| compound | symmetry | case | functional | remark | mean electron mass [m_e] |
|---|---|---|---|---|---|
| Ca6GaN5 | P6_3/mcm, hexagonal | with the lattice vectors of Sr6GaN5 | PBEsol+D3 | - | 0.30 |
| MgZnO2 | P3m1, trigonal | uniaxial strain ∥ [0001]: +0.75% | PBE+D3 | - | 0.27 |
| Cs2AgSbBr6 | Fm-3m | on the lattice of Cs2AgSbI6 | DFT (r2SCAN) | - | 0.29 |
| Ga2AlN3 | Imm2, orthorhombic | uniaxial strain ∥ [010]: +2%, transverse dimensions constant | r2SCAN+rVV10+SOC | - | 0.22 |
| HfSn3O8 | C222, orthorhombic | -1.5% biaxial strain parallel to (001) | DFT (r2SCAN) | - | 0.34 |
| LiLaV2O7 | I-4m2, tetragonal | uniaxial strain ∥ [110]: +2% | DFT (r2SCAN) | - | 0.50 |
| GaAl2As3 | Imm2, orthorhombic | uniaxial strain ∥ [100]: -2.4% | DFT (LDA) | - | 0.32 |
| LaLuS3 | P3m1 | - | DFT (PBE) | - | 0.59 |
| Ge3Si3N8 | Pm, monoclinic | uniaxial strain ∥ [001]: -2% | DFT (PBE) | - | 0.37 |
| Ba2TiSnO6 | P4/mmm, tetragonal | - | DFT (PBE) | - | 0.26 |
| MgZn3O4 | Pmm2, orthorhombic | uniaxial strain ∥ [100]: +0.8% | DFT (r2SCAN) | - | 0.25 |
| SnPbZrTiO6 | Imm2, orthorhombic | -2.4% biaxial strain parallel to (001) | DFT (PBEsol) | doubtful: the cell isn't fully relaxed | 1.00 |
| Sc4Al3N7 | R3m, rhombohedral | - | DFT (PBEsol) | doubtful: the gap is so narrow that the bands may be inverted | 0.33 |
| GeSi5N8 | Pm, monoclinic | +2.4% biaxial strain parallel to (010), zero out-of-plane strain | GFN1-xTB (tight binding) | - | 0.90 |
| AuInBr4 | C2/m | - | DFT (LDA) | - | 0.30 |
| InGaAl6N8 | Pm, monoclinic | - | DFT (LDA) | - | 0.29 |